At the r2SCAN level, Nb2NiB2 in Cmmm shows an interband contribution to ε2 at 0.5 eV of 71, an interband contribution to ε2 at 0.75 eV of 44, an interband contribution to ε2 at 1 eV of 30, an interband contribution to ε2 at 1.25 eV of 23, an interband contribution to ε2 at 1.5 eV of 23 and an interband contribution to ε2 at 2 eV of 23.

According to r2SCAN, ScMo2O7F in P2/c has an energy above the hull (EAH) of 0.0 meV atom⁻¹, an E_coh of 5.93 eV atom⁻¹ and a D_calc of 4.25 g cm⁻³.

According to r2SCAN, rhombohedral Fe9ZrMg2 in R-3m, rhombohedral has an average Mg Bader charge of 1.56 e, an average Zr Bader charge of 1.59 e and an average Fe Bader charge of -0.52 e.

According to r2SCAN, hexagonal Ga2MgP2 in P6_3/mmc, hexagonal has a lightness (L*) of 68, a CIELAB red-green coordinate a* of -1, a CIE 1976 b* coordinate of -5 and a chroma in the CIE L*a*b* colour space of 5.

According to r2SCAN shifted to the HSE06 gap, monoclinic Mg2Li2NaSbO6 in C2/m, monoclinic has a refractive index at 589 nm approximately along c* of 1.73, a refractive index for 589 nm light polarised at an angle of 3° to the a-axis of 1.75 and a b-axis refractive index at 589 nm of 1.77.

According to r2SCAN+U+rVV10, orthorhombic TiRbCs2Br6 in Pmmn, orthorhombic has a Cs 5p electron count per atom (filled states) of 6.0, a normalized first moment of the occupied Cs 5p projected density of states about the VBM of -7.85 eV, a Rb 4p electron count per atom (filled states) of 6.0, a normalized first moment of the occupied Rb 4p projected density of states about the VBM of -10.29 eV, a Ti 3d electron count per atom (filled states) of 2.4 and a normalized first moment of the occupied Ti 3d projected density of states about the VBM of -2.19 eV.

At the r2SCAN level, ZrCoRhAl in F-43m shows a G of 82.1 GPa, an elastic modulus of 213 GPa, a Poisson's coefficient ν of 0.29, a D_calc of 7.78 g cm⁻³, an inverse volume compressibility of 173 GPa and a universal anisotropy factor AU of 0.11.

At the r2SCAN+U shifted to the HSE06 gap level, tetragonal TiNiZnO4 in P4_122, tetragonal shows a lowest photon energy with direct absorption coefficient α_dir ≥ 1 μm⁻¹ of 4.06 eV, a calculated absorption onset energy minus bandgap of 0.19 eV, a lowest photon energy with direct absorption coefficient α_dir ≥ 10 μm⁻¹ of 4.45 eV, an α_direct at λ = 589 nm of 0.00 per μm and an ideal PCE at 0.5 μm absorber thickness (direct transitions only) of 0.0 %.

According to r2SCAN, tetragonal Bi2NdO4I in P4/mmm, tetragonal has a Nd 5d electron count per atom (filled states) of 1.1, a normalized first moment of the occupied Nd 5d projected density of states about the VBM of -3.07 eV, a Bi 6s electron count per atom (filled states) of 1.8, a normalized first moment of the occupied Bi 6s projected density of states about the VBM of -8.70 eV, a Bi 6p electron count per atom (filled states) of 1.5 and a normalized first moment of the occupied Bi 6p projected density of states about the VBM of -3.59 eV.

According to r2SCAN, tetragonal VTi10Sb5 in I422, tetragonal has an average Ti Bader charge of 0.93 e, an average V Bader charge of -0.68 e and an average Sb Bader charge of -1.72 e.

At the r2SCAN level, orthorhombic AlAu3Mn in Cmcm, orthorhombic shows an E_form of -0.34 eV atom⁻¹.

At the r2SCAN level, monoclinic TaZrCeN3 in P2_1/m, monoclinic shows a Ta 5d electron count per atom (filled states) of 3.3, a centre of gravity of the occupied Ta 5d states with respect to the Fermi energy of -3.58 eV, a N 2p electron count per atom (filled states) of 4.0 and a centre of gravity of the occupied N 2p states with respect to the Fermi energy of -4.65 eV.

According to r2SCAN, orthorhombic Sn4IrLa2 in Amm2, orthorhombic has an interband contribution to ε2 at 0.5 eV of 38, an interband contribution to ε2 at 0.75 eV of 35, an interband contribution to ε2 at 1 eV of 20, an interband contribution to ε2 at 1.25 eV of 18, an interband contribution to ε2 at 1.5 eV of 18 and an interband contribution to ε2 at 2 eV of 18.

At the r2SCAN+U level, orthorhombic CrCd2LiF8 in Cmmm, orthorhombic shows a Cd 4d electron count per atom (filled states) of 9.9, a normalized first moment of the occupied Cd 4d projected density of states about the VBM of -6.10 eV, a Cr 3d electron count per atom (filled states) of 3.8, a normalized first moment of the occupied Cr 3d projected density of states about the VBM of -1.90 eV, a F 2p electron count per atom (filled states) of 5.7 and a normalized first moment of the occupied F 2p projected density of states about the VBM of -3.33 eV.

According to r2SCAN, BaNiIrP2 in I-4m2 has a σ_abs/V for a small spherical nanoparticle in water at λ = 400–700 nm of 21 μm²/μm³ and a σ_abs/V for a small spherical nanoparticle in water at λ = 700–1350 nm of 11 μm²/μm³.

According to r2SCAN, rhombohedral IrRu3Y2 in R-3m, rhombohedral has a density of states at the Fermi level of 0.77 per eV per atom.